{"compound": "BiTb₅Te₅", "space_group": "C2/m, #12", "method": "r²SCAN+rVV10", "ρ [g/cm3]": 7.79, "energy above the lowest-energy combination of other phases [meV per atom]": 6, "DOS at E_F [per eV per atom]": 0.32}
{"compound": "Cu₃Dy₃Sb₄", "space_group": "I4̄3d, #220", "method": "r2SCAN", "ρ [g/cm3]": 8.92, "energy above the lowest-energy combination of other phases [meV per atom]": -5}
{"compound": "HfSc₃N₄", "space_group": "Cmmm, #65", "method": "r2SCAN", "ρ [g/cm3]": 6.73, "energy above the lowest-energy combination of other phases [meV per atom]": -4, "energy of cohesion [eV atom⁻¹]": 6.89, "DOS at E_F [per eV per atom]": 0.15}
{"compound": "InAl2N3", "space_group": "Cmc21", "method": "r2SCAN", "ρ [g/cm3]": 4.92, "energy above the lowest-energy combination of other phases [meV per atom]": 8, "energy of cohesion [eV atom⁻¹]": 5.11}